Calculated properties

We ran DFT (LDA) on trigonal Rh-Cu-Al compound Rh3CuAl2 (P3m1) and found that its V/N is 13.1 A^3/atom. We ran hybrid DFT (HSE06) on orthorhombic ordered Nb0.25Ta0.75B (Pmm2) and found that its mean density of states in a window of roughly ±0.2 eV centred on EF is 0.180 states/eV per atom. We ran hybrid DFT (HSE06) on rhombohedral Mg-Rh-Al compound Mg2RhAl3 (R-3m) (at 20 GPa) and found that its mean density of states in a window of roughly ±0.2 eV centred on EF is 0.244 states/eV per atom. When Ir4NiCu (P3m1) is calculated with DFT (r2SCAN), the calculated density is 18.34 g/cc, the mean nearest-neighbour distance is 2.611 angstrom, the lattice parameter a is 2.701 angstrom, the cell parameter along the c axis is 12.76 angstrom and the average of the 12 shortest interatomic distances from the Ir site is 2.679 angstrom. When monoclinic HfGeN2O (Cc) (-1% biaxial strain in the (001) plane) is calculated with GW (G₀W₀@r2SCAN), the theoretical minimum direct energy gap is 4.927 eV. When orthorhombic Hf3Co6B3Si2Ge (Fmm2) (-1.5% biaxial strain in the (001) plane) is calculated with r2SCAN+rVV10+SOC, the V/N is 11.4 A^3/atom. We ran mBEEF on trigonal Ni-Au-Sn compound Ni3AuSn2 (P3m1) (remark: doubtful: it includes the strain energy of another functional's geometry) and found that its E − E(P6/mmm order, 67% unlike pairs) is -23.53 meV/atom. When orthorhombic Ag-Cu compound Ag5Cu3 (Amm2) is calculated with DFT-PBEsol, the V/N is 14.7 A^3/atom.